Simulation summary

transition-state theory on optB88-vdW//r2SCAN+rVV10 gives the reaction Ru(EtCp)2 → C14H17Ru* + H* (by C-H scission; Ru(EtCp)2 = bis(ethylcyclopentadienyl)ruthenium) at a full inhibitor layer of butanethiol (bound by BuSH → C4H9S* + ½ H2; 5.9 per nm²), less one molecule per cell, on bare molybdenum(110) (1.54 nm² supercell, gas pressure 10 Pa) (remark: not checked against measurements; an unconfirmed saddle; the inhibitors move aside, over an unknown barrier; with estimated vibrations) an Ea(from adsorbed state, 250 °C) in the Arrhenius rate law of 1.46 eV, a log10[k(250 °C)/s⁻¹] for the adsorbed precursor state reacting of -1.2, a log10 of the rate constant of the reverse reaction in s⁻¹ at 250 °C of 6.5 and a log10 of the fraction of impinging molecules that react at 250 °C of -12.1.